DFT results

At the r²SCAN molecular dynamics level, one impact of a neutral 25 eV Kr atom on Si(100)-(2×1), with one Cl on each dimer atom (incident along the normal, aimed at a point 0.1 Å from the highest Si atom, on a line that passes 0.75 Å from Cl 1.9 Å above the top and 0.10 Å from Si at the top, slab at 0 K) (remark: not checked against measurements; one trajectory, not a mean) shows a number of the slab's bonds left broken (between the atoms that remain, after relaxing) of 2 and a number of new bonds in the slab (between the atoms that remain, after relaxing) of 2.
According to RPBE molecular dynamics, one impact of a neutral 50 eV Ar atom on pristine MgO(100) (incident along the normal, aimed at a point 0.1 Å from the highest atom, which is O, on a line that passes 0.09 Å from O at the top and 0.10 Å from Mg 2.1 Å below the top, slab at 0 K) (remark: not checked against measurements; one trajectory, not a mean) has a number of the slab's bonds left broken of 0.00.
At the r²SCAN molecular dynamics level, one impact of a neutral 50 eV Ar atom on substrate-free single-layer h-BN (incident at 75° from the normal, on a line that passes 1.75 Å from N at the top and 1.78 Å from B at the top, slab at 0 K) (remark: not checked against measurements; one trajectory, not a mean) shows a number of the slab's bonds left broken of 0.00.
At the r²SCAN molecular dynamics level, one impact of a neutral 50 eV Kr atom on fluorinated monoclinic HfO2(-111), with 18.3 F per nm² (incident along the normal, aimed at a point 0.1 Å from the highest Hf atom, on a line that passes 0.54 Å from F 1.8 Å above the top and 0.10 Å from Hf at the top, slab at 0 K) (remark: not checked against measurements; one trajectory, not a mean) shows a number of the slab's bonds left broken (between the atoms that remain, after relaxing) of 4 and a number of new bonds in the slab (between the atoms that remain, after relaxing) of 6.
According to r²SCAN molecular dynamics, one impact of a neutral 15 eV Ar atom on a-SiO2 with surface Si–CH3 groups (4.1 nm⁻²) (incident along the normal, aimed at a point 0.1 Å from the middle of the widest gap between the top atoms, on a line that passes 1.83 Å from O 1.7 Å below the top and 1.53 Å from O 2.5 Å below the top, slab at 0 K) (remark: not checked against measurements; one trajectory, not a mean; a learned potential made the glass) has a number of the slab's bonds left broken of 0.00.
According to r²SCAN molecular dynamics, one impact of a neutral 50 eV Ar atom on bare Cu(111) (incident at 75° from the normal, on a line that passes 1.76 Å from Cu at the top and 1.16 Å from Cu at the top, slab at 0 K) (remark: not checked against measurements; one trajectory, not a mean) has a number of the slab's bonds left broken of 0.00.
According to r²SCAN molecular dynamics, one impact of a neutral 25 eV Ar atom on initially bare W(110), after adding 14.2 F per nm² (incident along the normal, on a line that passes 1.68 Å from F 1.6 Å above the top and 1.37 Å from F 1.3 Å above the top, slab at 0 K) (remark: not checked against measurements; one trajectory, not a mean) has a number of the slab's bonds left broken of 0.00.